- substrate-free film of 7 cation layers cut parallel to (0001) from a wurtzite-type ZnO crystal (P63mc), 2×2 supercell, 2 × (OH⁻ on the +P face, H⁺ on the −P face), 1 Ca_Zn per 36 Å² cell in the outermost +P cation layer: one-shot HSE06 on r²SCAN+rVV10 orbitals and geometries (remark: not checked against measurements) solution energy (taking up rock-salt CaO and giving off wurtzite ZnO) -0.494 eV per Ca
- freestanding Hf0.5Zr0.5O2 membrane with (101) faces and 6 cation layers, derived from the tetragonal P42/nmc polymorph, 3.6 × 3.6 × 5.2 Å indexing cell, Hf,Zr alternating planes, bare, 1 Ca_Hf with 1 V_O per 45 Å² cell, dopants in the sub-surface cation layer: r²SCAN+rVV10 (remark: not checked against measurements; the doped film is only metastable) solution energy per Ca from rock-salt (B1) CaO, precipitating monoclinic HfO2 -0.872 eV per Ca, vacuum-level step change ΔΔE_vac (doped minus undoped, dopant side minus opposite side) -0.91 eV
- a free-standing (100) film of 6 cation layers cut from polar orthorhombic (Pca21) HfO2, polar axis c, 1×2 cell, bare, doped with 1 Ca for Hf and 1 O vacancy per 51 Å² cell, dopants in the second cation layer: one-shot HSE06 on r²SCAN+rVV10 orbitals and geometries (remark: not checked against measurements; includes a move of the O vacancy to the surface) solution energy per Ca from rock-salt (B1) CaO, precipitating monoclinic HfO2 0.514 eV per Ca